DFT results

According to r2SCAN+rVV10, a freestanding ZrO2 membrane with (001) faces and 8 cation layers, derived from the monoclinic P21/c polymorph (uncovered surfaces) (remark: not checked against measurements) has an average Bader charge per cation in cation layer 1 from each surface, both sides averaged of 2.60 e, an average Bader charge per cation in cation layer 2 from each surface, both sides averaged of 2.67 e, an average Bader charge per cation in cation layer 3 from each surface, both sides averaged of 2.67 e and an average Bader charge per cation in cation layer 4 from each surface, both sides averaged of 2.67 e.

According to r2SCAN+rVV10, a freestanding HfO2 membrane with (100) faces and 6 cation layers, derived from the monoclinic P21/c polymorph (each face with 2 extra O in peroxide form per 27 Å² surface cell) (remark: not checked against measurements) has an average Bader charge per cation in cation layer 1 from each surface, both sides averaged of 2.59 e, an average Bader charge per cation in cation layer 2 from each surface, both sides averaged of 2.65 e and an average Bader charge per cation in cation layer 3 from each surface, both sides averaged of 2.65 e.